When PuCoSi₂ (space group P2₁/m, monoclinic) is calculated with r²SCAN, the average formation energy E_f for a vacancy set is 2.05 eV.

When ErNiAl₄ (space group Cmcm, orthorhombic) is calculated with r²SCAN, the average formation energy E_f for a vacancy set is 1.35 eV.

When CsCl-type TmAu (space group Pm-3m) is calculated with r²SCAN, the average formation energy E_f for a vacancy set is 1.19 eV.

When ScNiRh (space group Imma, orthorhombic) is calculated with r²SCAN, the average formation energy E_f for a vacancy set is 1.68 eV.